gas-phase DI channel e⁻ + AlFCl → 2e⁻ + AlF⁺ + Cl / CCSD(T)//ωB97X-D3(BJ) (remark: not checked against measurements) / reaction threshold energy from thermochemistry at 0 K 12.51 eV
tetragonal pentaniobium trisilicide (Nb$_{5}$Si$_{3}$) in #140, r2SCAN structure / r²SCAN with spin–orbit coupling + Boltzmann transport with a constant mean free path (remark: the same calculation in r2SCAN missed its lab check) / apparent carrier concentration from the magnitude of the mean Hall coefficient at 295 K 1.23 ×10²² cm⁻³ / μ$_{H}$/λ at 295 K (mean free path λ in nm) 2.80 cm²/(V s)
clean MgO(100) surface, C atom (bonded to 3 H and Al; one of 2 alike) of intact adsorbed AlMe3, coverage 0.71 per nm² / r²SCAN ΔSCF on r²SCAN+rVV10 geometries (remark: its lab check passed, but had no case like this) / C 1s BE (vs. E$_{vac}$ of the adsorbate-free surface, one-point calibration to experiment) 287.81 eV
clean TiN(100) surface, tricarbonyl(trimethylenemethane)ruthenium adsorbed on a full inhibitor layer of butanethiol (bound by BuSH → C4H9S* + ½ H2; 5.6 per nm²), 1.78 nm² cell, gas at 10 Pa / transition-state theory on optB88-vdW//r²SCAN+rVV10 (remark: not checked against measurements; its electronic state is in doubt; the reference layer relaxed to a lower form; with estimated vibrations) / base-10 logarithm of the equilibrium fractional coverage of the intact adsorbate at 250 °C, without reactions -10.6
reaction MoF* → Mo* + F* on Mo/Si-terminated tetragonal MoSi2(110) / RPBE//rev-vdW-DF2 / transition-state energy relative to the adsorbed reactant 1.14 eV
α-cristobalite SiO2(101) with 4.9 single silanols per nm², band of the O-H stretch of weakly hydrogen-bonded OH bonded to Si (the lower in wavenumber of 2 such; one mode per cell) at the reacting site after the step Hf-O-H* + HfCl4 → Hf-O-HfCl3* + HCl (earlier: HfCl4 binds at O-H and loses Cl as HCl, then H2O replaces the grafted group's Cl with OH, releasing HCl (three times)), 1.6 nm² cell / r²SCAN+rVV10 (remark: not checked against measurements; the product may have lower forms) / out-of-plane IR intensity per cell 160 km/mol
Si$_{0.5}$Ge$_{0.5}$(100)-2×1 with one H per dimer atom, post-replacement of 3.3 H/nm² with Cl, 1.23 nm² cell / r²SCAN+rVV10 (remark: from a provisional projection; one random arrangement of the alloy) / ICOHP before modification, averaged over the intact back bonds to the Ge and Si neighbors of surface Si that goes on to bind 1 added Cl -5.32 eV / ICOHP_avg of unbroken back bonds to Ge and Si (modified surface, surface Si bonded to 1 added Cl) -5.29 eV
MeSH adsorbed on bare Rh(111), coverage 1.01 per nm², intact / vdW-DF2 (remark: the same calculation in r2SCAN+rVV10 missed its lab check; at best metastable, as a reacted form is lower in r2SCAN+rVV10) / adsorbate binding energy E$_{b}$ (more negative = stronger binding) -0.73 eV
Ca$_{3}$Ti$_{2}$O$_{7}$ in the Ruddlesden-Popper structure, (001) film at +2% biaxial strain, space group Cmc21 / DFT-PBEsol (remark: not checked against measurements) / lowest zone-center optical phonon frequency of the 24-atom cell without LO-TO splitting 106 cm^-1 / frequency of the highest zone-center optical mode (24 atoms per cell, no LO/TO splitting) 765 cm^-1
gas-phase DI channel e⁻ + HfHCl$_{3}$ → 2e⁻ + HfCl$_{3}$⁺ + H / B2GP-PLYP-D3(BJ)//ωB97X-D3(BJ) (remark: not checked against measurements) / reaction threshold energy from thermochemistry at 0 K 10.94 eV
AlMe3 adsorbed on GaAs(110), with one OH on each top Ga and one H on each top As, coverage 0.74 per nm², intact / RPBE-D3//r²SCAN+rVV10 (remark: not checked against measurements; counts from the monomer, though the vapour can be largely dimers; the surface is metastable, as it has a lower form; at best metastable, as a reacted form is lower in r2SCAN+rVV10) / adsorbate binding energy E$_{b}$ (more negative = stronger binding) -1.34 eV
H-decorated O vacancy near the interface of amorphous HfO$_{2}$ on amorphous SiO$_{2}$, 0.3 Å into the amorphous HfO2 from interface 1 / DFT (r2SCAN) (remark: one site in one model; a metastable level in HSE06; its depth differs with its charge; the same calculation in HSE06 missed its lab check) / (0/-1) charge transition level above the VBM of amorphous HfO$_{2}$ 2.47 eV
amorphous InGaZnO4, O atom (bonded to 2 In and 1 Ga; 2.78 Å from the defect) at an O vacancy holding two H (charge 0; as two H on metals; the missing O was bonded to 3 In and 1 Zn; nearest metals In at 2.1 Å, In at 2.3 Å, Zn at 2.3 Å, In at 2.4 Å and Zn at 2.9 Å) / LAK on r²SCAN geometries (remark: such values missed their lab check; a learned potential made the glass; includes a lasting rearrangement of the glass) / ¹⁷O quadrupole coupling constant (C_Q) 3.07 MHz
In-Ga-Zn oxide (amorphous, 3:1:2 metal atomic ratio), Zn atom (bonded to 4 O; 3.57 Å from the defect) at an O vacancy (charge +2; the missing O was bonded to 2 In and 2 Zn; nearest metals Zn at 1.9 Å, In at 2.2 Å, In at 2.3 Å, Zn at 2.5 Å and In at 3.6 Å) / HSE06 on r²SCAN geometries (remark: such values missed their lab check; a learned potential made the glass) / zinc-67 quadrupolar coupling C_Q -19.3 MHz
layered hexagonal GaN doped with 4.17 cat% B, held flat, clamped to the wurtzite phase's (0001) plane at -1% biaxial strain, one quasi-random Ga46B2N48 cell / DFT-PBEsol (remark: not checked against measurements) / energy above the wurtzite film 560.2 meV per formula unit
Lu5Ni2In4 in Pbam, r2SCAN structure, axes c < a < b / r²SCAN with spin–orbit coupling + Boltzmann transport with a constant relaxation time (remark: the same calculation in r2SCAN missed its lab check on Hall coefficients for a constant mean free path; so anisotropic that a polycrystal's value can lie far from the mean) / 295 K ordinary Hall coeff. (low field, B along a, − for electrons, + for holes) -0.110 ×10⁻¹⁰ m³/C / low-field ordinary Hall constant at 295 K for a field applied along the b direction (positive if hole-like) 2.55 ×10⁻¹⁰ m³/C / ordinary weak-field Hall coefficient at 295 K with the field along the c axis (negative for electron-like carriers) -0.538 ×10⁻¹⁰ m³/C / direction-averaged initial slope dρ_H/dB of the ordinary Hall resistivity at 295 K (negative if electron-like) 0.635 ×10⁻¹⁰ m³/C
the gas-phase protolysis GaF3 + HI → GaF2I + HF / PW6B95-D3(BJ)//ωB97X-D3(BJ) / 298 K reaction enthalpy -52.2 kJ mol⁻¹
cubic iridium (Ir) in #225, under a constant hydrostatic tension of 2 GPa, in shear on (111) along [11-2], other stresses relaxed, stress and strain counted from the hydrostatic state / DFT (r2SCAN) (remark: past the first instability in r2SCAN) / true shear stress at a shear strain of 12.2% 19.0 GPa / true shear stress at a shear strain of 14% 19.6 GPa / true shear stress at a shear strain of 15% 19.7 GPa / true shear stress at a shear strain of 17.5% 19.1 GPa
CH$_{2}$N(a) → HCN(a) + H(a) on HfN(100)-Hf/N / harmonic transition-state theory on rev-vdW-DF2 (remark: this method missed its lab check on barriers; the program warned about an electronic state) / log10 of the forward rate coefficient in s⁻¹ at 200 °C 6.4 / log10 of the forward rate coefficient in s⁻¹ at 300 °C 7.3 / log10 of the forward rate coefficient in s⁻¹ at 400 °C 7.9 / log10 k$_{b}$ (s⁻¹ per site, unit coverages) at 300 °C 6.6
Cd-doped GaAs (F-43m, 6.9×10²⁰ cm⁻³, 3.12% of Ga sites substituted), periodic array of neutral dopants, at the undoped r2SCAN lattice, site symmetry -43m / DFT (r2SCAN) (remark: not checked against measurements) / average bond length around Cd 2.571 Å / distance of Cd from the ideal lattice position 0.00 Å / mean NN distance d$_{NN}$ of the replaced atom (undoped host) 2.454 Å
one Cu atom on free-standing pristine monolayer 1H-MoS2 / HSE06+rVV10 on r²SCAN+rVV10 geometries (remark: not checked against measurements) / through-sheet diffusion barrier from where the atom lands 4.09 eV
Ga–P bond cleavage in Ga(OH)$_{2}$(H$_{2}$O)-PH$_{2}$ (a cluster model of GaP) by OH⁻ in aqueous solution, 3 further explicit waters, etchant at 1 mol/L, hydrolysis / r²SCAN-D4/SMD//B3LYP-D4 (remark: this method missed its lab check; the change with temperature is unreliable; the metal has fewer neighbors than in many solids, so may react far more easily than its film; the metal may hold too few waters; ωB97M-V's barriers on metals are below measured ones) / log10 of the Eyring rate constant per bond (s⁻¹) at 80 °C and 1 M etchant 0.0
Al(CH$_{3}$CH(CH$_{2}$)CH$_{3}$)2* → Al(CH$_{3}$CH(CH$_{2}$)CH$_{3}$)* + CH$_{3}$CH(CH$_{2}$)CH$_{3}$* on the Al/Ir-terminated IrAl(110) surface / harmonic transition-state theory on optB88-vdW//rev-vdW-DF2 (remark: the same calculation in rev-vdW-DF2 missed its lab check on barriers) / log10 of the forward rate coefficient in s⁻¹ at 200 °C 7.1 / log10 of the forward rate coefficient in s⁻¹ at 300 °C 8.1 / log10 of the forward rate coefficient in s⁻¹ at 400 °C 8.9 / log10 k$_{b}$ (s⁻¹ per site, unit coverages) at 300 °C 6.8
H2O adsorbed on Si(111), with one H on each top Si atom, coverage 0.87 per nm², intact / RPA@PBEsol//r²SCAN+rVV10 (remark: not checked against measurements) / adsorbate binding energy E$_{b}$ (more negative = stronger binding) -0.05 eV